At the MACE-MPA-0 (machine-learned potential) level, ScGaO3 in R-3 (R-3 site ordering, fraction of unlike pairs = 38%) shows a ΔE relative to the R3c configuration of -1.167 meV per atom.